{"compound": "the reaction SiH4* → SiH3* + H* on Mo(110) precovered with 2.3 (Cp) per nm²", "system": "1.75 nm² cell", "method": "r2SCAN+rVV10//rev-vdW-DF2", "remark": "not checked against measurements; an adsorbed state may be short-lived; it may split as it lands", "energy change of the surface reaction, each species adsorbed on its own [eV]": -0.50}